Calculated properties

Calculations on zinc substituted on the Cu sublattice at the symmetric (101)[010] tilt grain boundary in θ-CuAl$_{2}$ (4.34 at/nm² of solute) with LAK + Landauer transport (remark: the same calculation in r2SCAN missed its lab check on pure metals' clean boundaries; a lower structure of the clean boundary exists; the solute hardly binds there; the solute's site lies off the boundary plane; may not be converged) yield a specific resistance added to the clean boundary's of 0.066 fΩ m², a specific resistance of 0.743 fΩ m², a mean electron reflection probability of 41.5 % and a Landauer conductance per area of 0.5594 ×10¹⁵ S/m².

Calculations on the reaction IrI(CO)₂(g) + e⁻ → Ir(CO)₂⁺(g) + I⁻(g) + e⁻ with r²SCAN-D4//ωB97X-D3(BJ) (remark: not checked against measurements; a ground state's spin is unsure) yield a thermochemical threshold energy at 0 K of 8.54 eV.

With transition-state theory on rev-vdW-DF2//r²SCAN+rVV10, we obtain for the reaction [C5H9O2]* + Ru(tmm)(CO)3 → [C5H9O2]Ru(tmm)(CO)2* + CO (Ru(tmm)(CO)3 = tricarbonyl(trimethylenemethane)ruthenium) at a full inhibitor layer of pivalic acid (bound by tBuCOOH + NH2* → C5H9O2* + NH3; 3.4 per nm²), less one molecule per cell, on a-Si$_{3}$N$_{4}$ with 4.3 NH$_{2}$/nm² and 4.3 NH/nm² (1.16 nm² supercell, gas pressure 10 Pa) (remark: not checked against measurements; its edge-sharing tetrahedra may be unusually reactive; one patch of a glass that a learned potential made; the slab has a lower form; with estimated vibrations) a log10 of the net rate per site in s⁻¹, ignoring competing reactions (150 °C) of -16.2, a log10 of the net rate per site in s⁻¹, ignoring competing reactions (250 °C) of -13.1 and a log10 of the net rate per site in s⁻¹, ignoring competing reactions (350 °C) of -11.0.

With r²SCAN+rVV10//rev-vdW-DF2, we obtain for BN* → B* + N* on Al-terminated γ-TiAl(110) (remark: not checked against measurements; the slab's lower magnetic state isn't used) a reaction energy (each species adsorbed separately) of -0.25 eV.

Calculations on Ti(CH3CH(CH3)O)3(NH2) adsorbed on N/Ti-terminated TiN(100) with RPBE//rev-vdW-DF2 (remark: the same calculation in rev-vdW-DF2 missed its lab check) yield a formation energy (against Ti(s), CH4(g), H2O(g), NH3(g) and H2(g)) of 3.88 eV.

With RPBE, we obtain for O at the Σ5 (001) twist boundary in body-centred cubic Mo (1 solute atom per 0.99 nm²) (remark: only its sign in r2SCAN was checked against measurements) a Rice-Wang change in the work of separation per solute atom (negative if embrittling) (solute at its most stable site on either fracture surface) of -1.40 eV.

Calculations on one Li atom on free-standing monolayer 1T-PtS2 with one S vacancy in the upper face with r²SCAN+rVV10 (remark: this method missed its lab check) yield a binding energy (at its deepest site, against the free atom, positive if bound) of 3.01 eV, an energy relative to the free atom (at the transition state for passing through) of -1.06 eV, an energy relative to bulk Li (at its deepest site) of -1.38 eV, an energy relative to bulk Li (at the transition state for passing through) of 0.56 eV, an energy relative to an adatom on the pristine sheet (at its deepest site) of -0.77 eV and an energy relative to an adatom on the pristine sheet (at the transition state for passing through) of 1.17 eV.

With rev-vdW-DF2 on r²SCAN+rVV10 geometries, we obtain for one H2O molecule in Si$_{2}$N$_{2}$O (amorphous) (at one cell's limiting aperture, a ring window of 6 Si, 3 N and 3 O atoms, centered 1.4 Å from the closest atom of the undeformed glass, nearest contact H–O 1.47 Å) (remark: not checked against measurements; a learned potential made the glass; for the intact gas, which may also react with the glass) a barrier to permeation (highest point of the easiest path through the glass, relative to the free gas) of 4.46 eV and a barrier to diffusion (highest point of the easiest path through the glass, relative to the lowest site) of 5.04 eV.